Crystal	Symmetry	Case	Method	Conduction band minimum below the vacuum level [eV]
ZnMoO4 (zinc molybdate)	P2/c	(010)-oriented surface, 2 O termination above Zn, from the bulk band edges	HSE06 hybrid DFT	4.48